Simulation summary

RPBE on rescaled r²SCAN geometries gives one additional B atom incorporated in an amorphous Ta₂N matrix (in one cell, at the highest saddle of the easiest endless path, with nearby atoms N 2.13, Ta 2.15, Ta 2.19, Ta 2.26, Ta 2.31, Ta 2.63 Å away, without zero-point energy) (remark: not checked against measurements; for H in metallic glasses such barriers are mostly above the measured ones; a learned potential made the glass) an activation energy of permeation (per atom, from α-rhombohedral B) of 1.78 eV and a diffusivity activation energy (E_a) of 3.25 eV.
optB88-vdW//r²SCAN+rVV10 gives HfCl4 adsorbed on a full inhibitor layer of benzotriazole (bound by benzotriazole → C6H4N3* + ½ H2; 4.7 per nm²), less one molecule per cell, on clean Cu(111) (1.48 nm² supercell) (remark: not checked against measurements; the inhibitors move aside, over an unknown barrier) a molecular adsorption energy, E(surface + molecule) − E(surface) − E(molecule) of -1.32 eV.
PBEsol ΔSCF on r²SCAN+rVV10 geometries gives a surface Al atom (bonded to 6 Ru and 3 Al, and to S of the adsorbate; level with the adsorbate-free surface's top heavy atom) beside reacted COS (split into CO (on Ru) and S (on Al and Ru)) on pristine RuAl (110) facet (surface concentration Γ = 1.00 nm⁻²) (remark: its lab check passed, but had no case like this; its calibration, in a metal, may not carry over; other products may be lower) a binding energy of the Al 2p3/2 photoemission line (zero at the Fermi level, calibrated using one measured line) of 72.35 eV.
ωB97M-V//ωB97X-D3(BJ) gives the ligand redistribution AlH(CH₃)₂(g) + AlI₃(g) → Al(CH₃)₂I(g) + AlHI₂(g) (remark: not checked against measurements) a heat of reaction ΔH at 298 K of -22.4 kJ mol⁻¹, a reaction Gibbs free energy (T = 100 °C, p = 1 bar) of -26.6 kJ mol⁻¹, a reaction Gibbs free energy (T = 200 °C, p = 1 bar) of -28.1 kJ mol⁻¹, a reaction Gibbs free energy (T = 300 °C, p = 1 bar) of -29.7 kJ mol⁻¹ and a reaction Gibbs free energy (T = 400 °C, p = 1 bar) of -31.3 kJ mol⁻¹.
rev-vdW-DF2//r²SCAN+rVV10 predicts that the reaction O-H* + Mo(cht)(CO)3 → O-Mo(CO)3(cht·H)* (Mo(cht)(CO)3 = tricarbonyl(cycloheptatriene)molybdenum) at a full inhibitor layer of bis(dimethylamino)dimethylsilane (bound by SiMe2(NMe2)2 + H* → SiC4H12N* + C2H7N; 2.1 per nm²) on non-crystalline SiO₂ with 4.1 surface OH groups per square nanometer (1.45 nm² supercell) (remark: not checked against measurements; one patch of a glass that a learned potential made; the slab has a lower form) has an apparent activation energy relative to the separated reactants of 1.10 eV, an activation barrier from the adsorbed state of 1.88 eV, a transition-state energy difference between the inhibited and uninhibited surfaces (inhibited − uninhibited, each at its best site) of 1.06 eV and an energy change of reaction from isolated reactants to adsorbed products of 0.51 eV.
transition-state theory on rev-vdW-DF2//r²SCAN+rVV10 gives the reaction [C7H18NSi]* + Hf(NMe2)4 → NMe2* + [C7H18NSi]Hf(NMe2)3* (Hf(NMe2)4 = tetrakis(dimethylamido)hafnium) at a full inhibitor layer of (diethylamino)trimethylsilane (bound by SiMe3(NEt2) → SiC7H18N* + ½ H2; 2.0 per nm²) on clean W(110) (1.48 nm² surface unit cell, gas-phase pressure of 10 Pa) (remark: not checked against measurements; an unconfirmed saddle; its electronic state is in doubt; with estimated vibrations) a log10 of the first-order rate constant for reaction of the adsorbed species, in s⁻¹, at 250 °C of -14.4.
LDA on r²SCAN+rVV10 geometries gives a shorted thin-film capacitor of wurtzite-structured Al₀.₆₇Sc₀.₃₃N(0001) with C-terminated TaC(111) as top and bottom electrodes (t_FE = 8 cation layers, ordered alloy (minority-cation zigzag chains), B1-TaC strained to match the FE, single domain, abrupt electrode/FE interfaces) (remark: the same calculation in r2SCAN+rVV10 missed its lab check; includes any change in the interface's bonding) an n-type Schottky barrier for P away from the electrode relative to P toward it of -0.35 eV.
harmonic transition-state theory on rev-vdW-DF2 predicts that the surface reaction cyclo[CH(O)CH₂CH₂CHCHCH₂CH₂CH](ads) → cod(ads) + O(ads) on Rh(111) (cod: 1,5-cyclooctadiene) (remark: this method missed its lab check on barriers) has a log10(k_1/s⁻¹), forward step, T = 200 °C of 5.5, a log10(k_1/s⁻¹), forward step, T = 300 °C of 6.8, a log10(k_1/s⁻¹), forward step, T = 400 °C of 7.8 and a log10 of the reverse reaction rate per site in s⁻¹ at unit coverages and 300 °C of 0.7.